Computed values

NpSr2Rb3Se6 (space group C2/m); r2SCAN+rVV10; mh* along a 2.0 m_0; effective mass of holes in the b direction 42 m_0
VP4O12 (space group P21); r2SCAN+U; mh* along a 2.1 m_0; effective mass of holes in the b direction 10 m_0
WYSr2O6 (space group C2/m); r2SCAN+U; mh* (3° from c) 3.9 m_0; effective mass of holes in the b direction 4.0 m_0; hole effective mass at 3° from the normal to the bc plane 36 m_0
Ta3HfLaO11 (space group C2); r2SCAN meta-GGA; mh at 3° to [100] 1.1 m_0; effective mass of holes in the b direction 1.9 m_0; mh at 3° to the (001) plane normal 16 m_0
Ga2Mn3O8 (space group C2/m); r2SCAN+U; mh at 18° to the (001) plane normal 1.2 m_0; mh at 18° to [100] 6.1 m_0; effective mass of holes in the b direction 12 m_0
MnN2F2 (space group C2/m); r2SCAN+rVV10; effective mass of holes in the b direction 3.0 m_0; mh* along a 3.1 m_0
AlYTe3 (space group Ama2); r2SCAN+rVV10; mh* along a 0.20 m_0; m*h,∥c 1.0 m_0; effective mass of holes in the b direction 2.7 m_0
BaO6H4 (space group P1); r2SCAN meta-GGA; effective hole mass 9° away from the [111] direction 9.7 m_0; effective hole mass 18° away from the [11−1] direction 19 m_0
C15H14Cl2 (space group P-1); r2SCAN+rVV10; hole mass mh at 11° off the b-axis 6.5 m_0; effective hole mass 17° away from the [10−1] direction 16 m_0
FeAgLaCaO6 (space group P1); r2SCAN+U; effective hole mass 8° away from the [101] direction 1.3 m_0; hole mass mh at 14° off the b-axis 1.4 m_0; effective hole mass 19° away from the [1−1−1] direction 7.6 m_0
SrRb2As2O6 (space group C2/m); r2SCAN meta-GGA; mh* (4° from c) 0.83 m_0; effective mass of holes in the b direction 2.0 m_0; hole effective mass at 4° from the normal to the bc plane 4.8 m_0
RhScMgO4 (space group Imma); r2SCAN meta-GGA; effective mass of holes in the b direction 1.5 m_0; m*h,∥c 1.9 m_0; mh* along a 2.6 m_0
Sr(OH)2·H2O (space group Pmc21); r2SCAN+rVV10; m*h,∥c 2.6 m_0; mh* along a 2.8 m_0; effective mass of holes in the b direction 41 m_0
Sc11Sb3O24 (space group P1); r2SCAN meta-GGA; mh at 4° to [100] 2.5 m_0; hole mass mh at 14° off the b-axis 7.5 m_0; mh at 2° to the (001) plane normal 10 m_0
C14H10AgN5O3S2 (space group P2/c); r2SCAN+rVV10; mh* along a 5.2 m_0; effective mass of holes in the b direction 48 m_0
Al2HfO5 (space group Cmcm); r2SCAN meta-GGA; m*h,∥c 0.75 m_0; effective mass of holes in the b direction 1.6 m_0; mh* along a 3.7 m_0